First-principles data

formula  symmetry  theory  volume per atom [Å3/atom]
BiNi$_3$Mn$_3$P$_2$  P$\bar{6}$, no. 174  DFT-PBE  13.5